monoclinic Na₄SiCO₆ (space group C2); MACE-MPA-0 (machine-learned potential); lowest optical phonon at the zone centre (negative if imaginary) -134.9 cm⁻¹
cubic Li₂AgAl (space group Fm-3m); PET-OMat-S (machine-learned potential); lowest optical phonon at the zone centre (negative if imaginary) 123.5 cm⁻¹
cubic Ga₃Li (space group Pm-3m), (111)-plane biaxial strain: -2.4%, cell clamped out of plane; DFT (LDA); lowest optical phonon at the zone centre (negative if imaginary) 101.5 cm⁻¹
tetragonal SnGe₂S₃ (space group I4/mmm), constrained to the SnGe₂Se₃ lattice; SevenNet-0 (machine-learned potential); lowest optical phonon at the zone centre (negative if imaginary) -165.6 cm⁻¹
rhombohedral Si₃C (space group R3m), -3% axial strain in the [0001] direction; PBE+D3(BJ); lowest optical phonon at the zone centre (negative if imaginary) 143.7 cm⁻¹
Cd2SnGeO6 (space group R3); MACE-MPA-0 (machine-learned potential); lowest optical phonon at the zone centre (negative if imaginary) 78.91 cm⁻¹
hexagonal ZrN (space group P6₃/mmc); DFT (LDA); lowest optical phonon at the zone centre (negative if imaginary) 188.4 cm⁻¹
C11b NbSi2 (space group I4/mmm); PET-MAD-S 1.6 (machine-learned potential); lowest optical phonon at the zone centre (negative if imaginary) 272.0 cm⁻¹